[r2SCAN with spin-orbit coupling] lanthanum molybdenum oxide (LaMoO₃) [#62]: canting angle = 1.32 °, weak moment per magnetic atom = 0.056 μB
[r2SCAN+U with spin-orbit coupling] lithium iron oxide (LiFeO₂) [#122]: canting angle = 0.02 °, weak moment per magnetic atom = 0.002 μB
[r2SCAN+U with spin-orbit coupling] ScCrO3 [Pnma]: canting angle = 1.86 °, weak moment per magnetic atom = 0.095 μB